RPBE on rescaled r2SCAN geometries run on added chlorine atom in amorphous Ti35Si22N43, in one cell, at the most stable site, with nearby atoms Ti 2.45, Ti 2.55, Ti 2.61, Ti 2.70 Å away, without zero-point energy (remark: not checked against measurements; a site's energy may be too low, if the glass itself settled; a most stable site has a host atom moved to another place, and a lower one may have been missed; a learned potential made the glass) finished: solution energy at the most stable site (per atom, from Cl2 gas) = -0.74 eV
RPBE on rescaled r2SCAN geometries run on an extra C atom in amorphous W36Si14N50, in one cell, at the most stable site, with nearby atoms Si 1.88, W 2.07, W 2.16, W 2.16, W 2.26 Å away, without zero-point energy (remark: not checked against measurements; a cell of the glass isn't fully settled; a most stable site has a host atom moved to another place, and a lower one may have been missed; a learned potential made the glass) finished: solution energy at the most stable site (per atom, from diamond) = -0.18 eV
r2SCAN meta-GGA run on an extra Cl atom in amorphous Ru72B28, in one cell, at the most stable site, with nearby atoms Ru 2.30, Ru 2.30, Ru 2.32, Ru 2.33, Ru 2.49, Ru 2.85 Å away, without zero-point energy (remark: not checked against measurements; a most stable site has a host atom moved to another place, and a lower one may have been missed; a learned potential made the glass) finished: solution energy at the most stable site (per atom, from Cl2 gas) = 2.09 eV
PBEsol on rescaled r2SCAN geometries run on an extra Br atom in amorphous TiSi, mean over cells, without zero-point energy (remark: not checked against measurements; a site's energy may be too low, if the glass itself settled; a most stable site has a host atom moved to another place, and a lower one may have been missed; a learned potential made the glass) finished: solution energy at the most stable site (per atom, from Br2 gas) = 0.09 eV
RPBE on rescaled r2SCAN geometries run on added oxygen atom in amorphous ZrB2, in one cell, at the most stable site, with nearby atoms Zr 2.07, Zr 2.08, Zr 2.08, Zr 2.10 Å away, without zero-point energy (remark: not checked against measurements; a cell of the glass isn't fully settled; a learned potential made the glass) finished: solution energy at the most stable site (per atom, from triplet O2 gas) = -3.28 eV
RPBE on rescaled r2SCAN geometries run on added boron atom in amorphous Ti35Al15N50, in one cell, at the most stable site, with nearby atoms N 1.44, N 1.46, N 1.53, Ti 2.39, Al 2.41 Å away, without zero-point energy (remark: not checked against measurements; the glass itself settled at a site, which makes this unsure; a most stable site has a host atom moved to another place, and a lower one may have been missed; a learned potential made the glass) finished: solution energy at the most stable site (per atom, from α-rhombohedral B) = -0.92 eV
r2SCAN meta-GGA run on an extra Cl atom in amorphous Ta50C25N25, mean over cells, without zero-point energy (remark: not checked against measurements; a site's energy may be too low, if the glass itself settled; a most stable site has a host atom moved to another place, and a lower one may have been missed; the glass itself settled at a site, which makes this unsure; a learned potential made the glass) finished: solution energy at the most stable site (per atom, from Cl2 gas) = -0.67 eV
r2SCAN meta-GGA run on an extra H atom in amorphous Ta75Si25, mean over cells, without zero-point energy (remark: this method missed its lab check on diffusion barriers; a learned potential made the glass) finished: solution energy at the most stable site (per atom, from H2 gas) = -0.49 eV
r2SCAN meta-GGA run on added oxygen atom in amorphous Ni50Ta50, in one cell, at the most stable site, with nearby atoms Ta 2.06, Ta 2.10, Ta 2.18, Ta 2.20, Ta 2.31 Å away, without zero-point energy (remark: not checked against measurements; the glass itself settled at a site, which makes this unsure; a most stable site has a host atom moved to another place, and a lower one may have been missed; a learned potential made the glass) finished: solution energy at the most stable site (per atom, from triplet O2 gas) = -4.18 eV
r2SCAN meta-GGA run on added helium atom in amorphous W2N, in one cell, at the most stable site, with nearby atoms N 2.14, N 2.26, N 2.38, N 2.45, W 2.57, W 2.82, W 2.85, W 2.86, W 2.95, W 3.23, W 3.23, W 3.27 Å away, without zero-point energy (remark: not checked against measurements; a cell of the glass isn't fully settled; a learned potential made the glass) finished: solution energy at the most stable site (per atom, from He gas) = 0.92 eV
PBEsol on rescaled r2SCAN geometries run on added boron atom in amorphous TaN, in one cell, at the most stable site, with nearby atoms Ta 2.20, Ta 2.28, Ta 2.28, Ta 2.32, Ta 2.36, Ta 2.41 Å away, without zero-point energy (remark: not checked against measurements; a most stable site has a host atom moved to another place, and a lower one may have been missed; a learned potential made the glass) finished: solution energy at the most stable site (per atom, from α-rhombohedral B) = -0.46 eV